Calculations on an individual manganese atom adsorbed on the (0001) surface of titanium under an equibiaxial compressive strain of 1.5% with DFT-PBEsol (remark: functionals disagree on its spin) yield a distance to the nearest Ti atom (at the easiest hop's saddle) of 2.42 Å, a height above the clean surface's outermost atom (at the easiest hop's saddle) of 1.88 Å and a magnitude of its Hirshfeld spin moment (at the easiest hop's saddle) of 3.78 μB.